* monoclinic BeZn2CdSeTe3 in Pm, #6: r²SCAN shortest distance from Be to its first shell of neighbours 2.420 Å, longest distance from Be to its first shell of neighbours 2.505 Å